Computed values

TiW$_{2}$NbSi$_{4}$ (space group Pmm2), -1% axial strain in the [010] direction / LDA / mean density of states in a window of roughly ±0.2 eV centred on E$_{F}$ 0.504 states/eV per atom
TaSiC$_{2}$ (space group P6$_{3}$mc), +1.5% axial strain in the [1$\bar{1}$00] direction / TPSS / mean density of states in a window of roughly ±0.2 eV centred on E$_{F}$ 0.350 states/eV per atom
CSi$_{2}$ (space group Imm2) / r2SCAN / mean density of states in a window of roughly ±0.2 eV centred on E$_{F}$ 0.125 states/eV per atom
Li$_{2}$ZnMnO$_{4}$ (space group P$\bar{6}$m2) / PBE / mean density of states in a window of roughly ±0.2 eV centred on E$_{F}$ 0.493 states/eV per atom / spin polarisation near the Fermi level 99.62 % / maximum local spin moment 2.908 μ_B
MnCoNi$_{6}$ (space group P4/mmm), -2% axial strain in the [110] direction / PBEsol / mean density of states in a window of roughly ±0.2 eV centred on E$_{F}$ 1.170 states/eV per atom / spin polarisation near the Fermi level -59.93 % / maximum local spin moment 3.189 μ_B / elastic strain energy 4.119 meV atom⁻¹ / axial stress under uniaxial loading (tensile positive) -6.372 GPa
WVN$_{2}$ (space group P4/mmm) / r2SCAN / mean density of states in a window of roughly ±0.2 eV centred on E$_{F}$ 0.582 states/eV per atom / mean Fermi velocity ⟨v$_{F}$⟩ 4.102 10⁵ m/s
D022 VNi$_{3}$, +1% axial strain in the [001] direction / PBEsol / mean density of states in a window of roughly ±0.2 eV centred on E$_{F}$ 0.672 states/eV per atom / mean Fermi velocity ⟨v$_{F}$⟩ 2.727 10⁵ m/s / elastic strain energy 0.791 meV atom⁻¹ / axial stress under uniaxial loading (tensile positive) 2.283 GPa
InAl$_{5}$ (space group C2/m) / PBEsol / mean density of states in a window of roughly ±0.2 eV centred on E$_{F}$ 0.415 states/eV per atom